DFT results

Within r2SCAN+rVV10, monoclinic Ga2O3(100) on cubic C(111) is found to have a minimum interfacial distance of 1.41 Å.
Ti2GaN(10-11) on CaTe(100) was studied in r2SCAN+rVV10, where its minimum interfacial distance equals 2.90 Å and its potential step due to the interface dipole equals 0.90 eV.